We ran r²SCAN on a (110)-oriented surface of Fe3Ga2 (C2/m) and found that its surface energy is 1.71 J/m2.
When AgIn2Mn2Rh3 (Pmmn) is calculated with r²SCAN, the theoretical band gap is 0.00 eV.
When a (203)-oriented surface of Al2CaNaPd8 (P4/nmm) is calculated with r²SCAN, the surface energy is 1.24 J/m2.
We ran r²SCAN on GeO4V2 (Fd-3m) and found that its density is 5.35 g/cm³, its energy above competing phases is 155 meV/atom and its cohesive energy is 5.65 eV/atom.
When InS2Y (C2) is calculated with r²SCAN+rVV10, the net magnetic moment is 0.00 μB/atom.
When a (0001)-oriented surface of MgNbO3 (P-3c1) is calculated with r²SCAN (remark: may be polar), the surface energy is 1.39 J/m2.
We ran r²SCANh on Cu2SiSe3 (Cc) and found that its theoretical least direct gap is 1.38 eV, its theoretical band gap with spin-orbit coupling is 1.36 eV, its density is 5.25 g/cm³ and its energy above competing phases is -1 meV/atom. As measured, Cu2SiSe3 (Cc) has a density of 5.15 g/cm³ (β, monoclinic).
We ran r²SCAN on Zr3Pb2C2 (P-3m1) and found that its density is 8.91 g/cm³, its cohesive energy is 6.12 eV/atom and its states at Fermi level is 0.336 per eV per atom.